monoclinic HfO2 (P21/c), Ta on Hf's site next to Zr on Hf's site, charge 0, spin 1/2, about C1 symmetry, nucleus: O with 1 Ta at 2.01 Å and 2 Hf at 2.08 to 2.13 Å, 2.01 Å from the atom with the most spin by DD-PBE0 on HSE06 geometries → Fermi contact hyperfine coupling a_iso of ¹⁷O 4.28 MHz, ¹⁷O anisotropic HFCC A_aniso (A∥ = A_iso + 2A_aniso) -2.93 MHz, ¹⁷O nuclear quadrupole coupling e²Qq/h -1.47 MHz, net spin within the atom's Voronoi cell 0.028 electrons